First-principles data

amorphous InGaZnO4 (cooled at 3 K/ps), O atom (bonded to 1 In and 2 Ga; 2.97 Å from the defect) at interstitial H (charge -1; as a hydroxyl; nearest metals Ga at 2.4 Å, Ga at 2.4 Å, Zn at 2.5 Å, In at 3.1 Å and In at 3.2 Å)
functional: LAK on r2SCAN geometries
remark: such values missed their lab check; a learned potential made the glass; metals trap two of the electrons, and in HSE06 such forms are almost never as stable as charge +1; includes a lasting rearrangement of the glass
NQCC C_Q for ¹⁷O: 5.61 MHz

Ru(0001) slab with an ordered (2×2) overlayer of O adatoms in threefold hcp positions (¼ monolayer), C atom (bonded to 2 H, and to 3 Ru of the surface) of intact adsorbed CH2, at a coverage of 0.99/nm²
functional: r2SCAN+rVV10
minimum C–H bond length: 1.09 Å
d_max(C–H): 1.20 Å
shortest C–Ru bond length to the surface: 2.03 Å
distance from C to the farthest surface Ru atom bonded to it: 2.19 Å
Δz above the uppermost heavy atom of the adsorbate-free surface: 0.3 Å

a 5-atom Sn cluster on α-cristobalite SiO2(101) with 4.9 F per nm², lowest form found, unreacted with the surface
functional: rev-vdW-DF2
remark: the same calculation in r2SCAN+rVV10 missed its lab check; the program warned about an electronic state
cohesive energy per atom of the adsorbed cluster, including its bonding to the surface, vs. free atoms (positive = bound): 2.55 eV

gaseous PtOCl2⁻, doublet, anion of: dichlorooxoplatinum
functional: ωB97M-V//ωB97X-D3(BJ)
electronic energy of the quartet relative to the doublet: 0.20 eV

non-crystalline In₂O₃, reaction In-O + H2O → In-OH + H-O of one molecule with one In-O bond, single representative site, r(In–O) = 2.23 Å, 6 O on the attacked In, 4 In on the leaving O, angles to the bond 101°/103°/114°
functional: r2SCAN+rVV10
remark: this method missed its lab check on reaction energies; a learned potential made the glass; other bonds change too; the search is unsure in glasses with a metal; includes a lasting rearrangement of the glass
ΔE_rxn (vs. free molecule + empty glass, negative = favourable): 0.39 eV

diamond cubic Si [Fd3̄m], Ga-vacancy complex (GaSi–VSi), charge 0, spin 1/2, about Cs symmetry, nucleus: Si with 4 Si at 2.36 Å, 5.92 Å from the atom with the most spin
functional: DD-PBE0 on HSE06 geometries
remark: the isotropic part lacks core polarization
isotropic part of the ²⁹Si hyperfine tensor: -11.0 MHz
²⁹Si dipolar hyperfine coupling T (A∥ = a_iso + 2T): -1.55 MHz

Cl-covered Cu(100) at a coverage of 3.9 Cl atoms/nm², starting from the clean surface, removal of one surface atom as CuCl(g), A = 1.01 nm² per surface cell
functional: rev-vdW-DF2//r2SCAN+rVV10
remark: not checked against measurements; an upper bound
energy cost of removal at the easiest site found, with any ligands abstracted from the surface: 3.85 eV

gaseous ZnCl(NEtMe), name: chloro(ethylmethylamido)zinc
functional: ωB97M-V//ωB97X-D3(BJ)
positive-ion energy change on relaxing from the neutral's geometry: -0.17 eV